Calculated properties

Q: What does r²SCAN give for ScFeGa<sub>5</sub> in P4/mmm?
A: The net moment is 0.0 μB per atom.

Task: estimate the r²SCAN result for PtGaAl in R-3m.
Answer: net moment 0.0 μB per atom

Q: What does r²SCAN give for CuInUS<sub>3</sub> in Cmcm (remark: the magnetic order is undecided)?
A: The net moment is 0.0 μB per atom.

Q: What does r²SCAN give for BaAl2O4 in P-31m?
A: The net moment is 0.0 μB per atom.

Q: What does GGA-PBEsol give for LiBiZnO<sub>2</sub>(SO<sub>4</sub>) in Pnma?
A: The net moment is 0.0 μB per atom.

Q: What does r²SCAN give for CeGe₇O₁₆ in P1, #1?
A: The net moment is 0.0 μB per atom.

Task: estimate the HSEsol result for ZnBe<sub>2</sub>O<sub>3</sub> in I-4m2.
Answer: net moment 0.0 μB per atom

Q: What does r²SCAN give for Nb4O7 in P-1?
A: The net moment is 0.0 μB per atom.